At the DFT (PBEsol) level, Hg2Cd3S4Se (#119) shows a formation energy of -0.42 eV/atom.

At the HSE06 hybrid DFT level, UAu2 (P6/mmm) (remark: not the ground state; doubtful: it relaxed to a cell whose proportions differ from the given one's by over 8%) shows a formation energy of -0.62 eV/atom.

According to SevenNet-0 (machine-learned potential), InGaAlSb3 (#8) has a formation energy of -0.15 eV/atom.

At the MACE-MPA-0 (machine-learned potential) level, BaSe2S (P-421m) shows a formation energy of -0.98 eV/atom.

According to r2SCAN meta-GGA, Ga2Al5P4As3 (R3m) has a formation energy of -0.64 eV/atom.

At the r2SCAN meta-GGA level, NaLiTiTeO6 (#146) shows a formation energy of -2.21 eV/atom.

At the DFT (PBEsol) level, MoSn4 (I-42m) shows a formation energy of 0.06 eV/atom.

According to WC, Sc6As4SeS (#5) (remark: doubtful: it includes the strain energy of another functional's geometry) has a formation energy of -1.66 eV/atom.

According to BLYP, Cd2Pb2SeTe3 (Amm2) (remark: doubtful: it includes the strain energy of another functional's geometry) has a formation energy of -0.44 eV/atom.

At the DFT (PBEsol) level, PbGe3 (#156) shows a formation energy of 0.15 eV/atom.

According to SevenNet-0 (machine-learned potential), In2Ga3As2P3 (#44) has a formation energy of -0.31 eV/atom.

According to PET-OMat-S (machine-learned potential), YNi3Si2 (#191) has a formation energy of -0.73 eV/atom.